DFT results

TiCr2FeO6 in P1, no. 1 / r2SCAN+U / net moment: 0.20 μB per atom
Bi5ZnLa8 in I-4, no. 82 / r2SCAN+rVV10 / net moment: 0.11 μB per atom
melilite-type MnSr2Si2O7 / r2SCAN+U / net moment: 0.00 μB per atom
Co11Y3B4 in P6/mmm, no. 191 / r2SCAN meta-GGA / net moment: 0.58 μB per atom [measured: saturation moment per atom 0.261 μB]
V4Eu3CaO12 in Pm, no. 6 / r2SCAN+U / net moment: 0.33 μB per atom
Al2HfSc in P4/mmm, no. 123 / r2SCAN meta-GGA / net moment: 0.00 μB per atom
EuB3H12 in Fm-3c, no. 226 / r2SCAN meta-GGA / net moment: 0.00 μB per atom
PdZrSc4 in P4/mmm, no. 123 / r2SCAN meta-GGA / net moment: 0.00 μB per atom